DFT results

In2Mn2Ba (I4/mmm, #139) was studied in vdW-DF-cx, where its calculated band gap Eg equals 0.00 eV.

Within rVV10, C8H7ClO2Ru (P-1, #2) (biaxial ε∥ = +2%, (001) plane) (remark: doubtful: the cell isn't fully relaxed) is found to have a calculated lowest direct bandgap of 2.491 eV.

AlFe2Mn (P4/mmm, #123) was studied in HISS, where its calculated band gap Eg equals 0.00 eV.

In experiments on unstrained BeO (hexagonal, P63mc), the refractive index is 1.719 (293 K). In experiments on unstrained BeO (wurtzite, P63mc), the exciton binding energy is 175 meV. beryllia (P42/mnm, #136) (-1% uniaxial deformation along [100]) was studied in HSE06+BSE, where its ground-state direct-exciton binding energy equals 0.745 eV, its lowest dipole-allowed exciton energy equals 8.576 eV and its real part of the complex refractive index at 589 nm with excitonic effects equals 1.753.

Within hybrid DFT (HSE06), SnGe4S2Te3 (Cm, #8) (remark: doubtful: it includes the strain energy of another functional's geometry) is found to have an enthalpy of formation of -0.09 eV atom⁻¹.

LiSr2CuO4 (P4/mmm) was studied in hybrid DFT (HSE06), where its calculated lowest direct bandgap equals 2.462 eV and its hole effective mass (harmonic mean over directions) equals 0.989 mₑ.

Within DFT (PBEsol), Cd3BeS4 (I-42m, #121) is found to have a hole effective mass (harmonic mean over directions) of 0.368 mₑ.

Si2CO6 (C2, #5) (biaxial ε∥ = +0.5%, (001) plane) was studied in DFT (PBEsol), where its lowest Γ-point phonon frequency excluding acoustic modes (imaginary reported as negative) equals 126.9 1/cm, its average high-frequency dielectric constant equals 2.783 and its isotropically averaged refractive index n(λ → ∞) equals 1.668.